First-principles data

single Ta atom on unsupported 1H-phase MoTe2 monolayer with one Mo atom removed, adsorbed state, 62-atom supercell of the sheet
functional: HSE06+rVV10 on r2SCAN+rVV10 geometries
HOMO level, with the atom-side vacuum level as zero: -5.01 eV
lowest unoccupied level relative to vacuum on the atom side: -4.21 eV

single niobium adatom on suspended monolayer PtSe2 (1T polytype) without defects, adsorbed state, 48-atom supercell of the sheet
functional: HSE06+rVV10 on r2SCAN+rVV10 geometries
HOMO level, with the atom-side vacuum level as zero: -5.34 eV
lowest unoccupied level relative to vacuum on the atom side: -4.55 eV